Simulation summary

Formula & Space group & Case & Method & Remark & Result \\
\hline
Mg3Y3PtCuAl & #143 & Y_i (q = 0) center, supercell of 27 atoms & HSE06 hybrid DFT & - & D(E) averaged from about 0.4 eV below to about 0.4 eV above EF 0.474 states/eV per atom \\
GaAl2B2N5 & #44 & Zn_Ga center, sublattice concentration 1/5 & AM05 & doubtful: the moment doesn't fit the electron count, so bands are partly filled on this k-mesh & net spin magnetisation per cell 0.776 Bohr magnetons; highest spin magnetic moment among all atomic sites 0.230 Bohr magnetons \\
Mo3Ni2N & P4132 & S substituting for N, 1 in 4 & HSEsol & - & D(E) averaged from about 0.4 eV below to about 0.4 eV above EF 0.420 states/eV per atom \\
NaLi2Nb3Rh3In3 & Imm2 & - & SevenNet-l3i5 (machine-learned potential) & - & cell volume per atom 16.7 A^3/atom \\
Zr2AuAl2 & #12 & - & DFT (PBEsol) & - & D(E) averaged from about 0.4 eV below to about 0.4 eV above EF 0.626 states/eV per atom; G_VRH 58.72 GPa; E_VRH 152.7 GPa; νH 0.300 \\
ZrCl2Br2 & P2/c & - & rev-vdW-DF2 & - & cell volume per atom 30.1 A^3/atom \\
Co3Cu3Sn2 & #47 & - & DFT (PBEsol) & - & D(E) averaged from about 0.4 eV below to about 0.4 eV above EF 0.969 states/eV per atom; DOS spin polarization near EF -38.53 %; highest spin magnetic moment among all atomic sites 0.852 Bohr magnetons \\
BiIn3S6 & #11 & - & DFT-LDA & doubtful: it includes the strain energy of another functional's geometry & ΔEf -0.66 eV atom⁻¹ \\